First-principles data

Zr2O (P-3m1)
functional: DFT (r2SCAN)
shear modulus G: 96 GPa
elastic modulus: 242 GPa

Ca2Zn2Si3 (Cmcm)
functional: DFT (r2SCAN)
shear modulus G: 44 GPa
elastic modulus: 110 GPa

LaAgIn5 (P4/mmm, no. 123)
functional: DFT-PBEsol
shear modulus G: 26 GPa
elastic modulus: 67 GPa

Li3Bi5(PO4)6 (P1)
functional: r²SCAN+rVV10
shear modulus G: 40 GPa
elastic modulus: 98 GPa

La3YSe6 (R-3, no. 148)
functional: r²SCAN+rVV10
shear modulus G: 15 GPa
elastic modulus: 41 GPa

SiSeS (P21/c, no. 14)
functional: r²SCAN+D4
shear modulus G: 11 GPa
elastic modulus: 27 GPa

Pb7Bi4Se13 (C2/m, no. 12)
functional: r²SCAN+rVV10
shear modulus G: 21 GPa
elastic modulus: 55 GPa

NaCoAs (P4/nmm, no. 129)
functional: DFT (LDA)
shear modulus G: 34 GPa
elastic modulus: 84 GPa

CsSnS3 (P-1, no. 2)
functional: r²SCAN+rVV10
shear modulus G: 9 GPa
elastic modulus: 23 GPa

CuGe2As3 (Cc, no. 9)
functional: DFT-PBEsol
shear modulus G: 37 GPa
elastic modulus: 95 GPa

NaSn2P2 (R-3m)
functional: r²SCAN+rVV10
shear modulus G: 12 GPa
elastic modulus: 34 GPa

MgZnO2 (Pmc21)
functional: DFT (r2SCAN)
shear modulus G: 46 GPa
elastic modulus: 124 GPa

AgInGeS4 (I-4)
functional: r²SCAN+rVV10
shear modulus G: 17 GPa
elastic modulus: 45 GPa

Mg3Ir2In2 (R-3m, no. 166)
functional: DFT (r2SCAN)
shear modulus G: 28 GPa
elastic modulus: 77 GPa

Y6Mg5Sn (Cmmm)
functional: DFT (r2SCAN)
shear modulus G: 29 GPa
elastic modulus: 73 GPa

NaBa2O (Cmme)
functional: DFT-PBEsol
shear modulus G: 6 GPa
elastic modulus: 14 GPa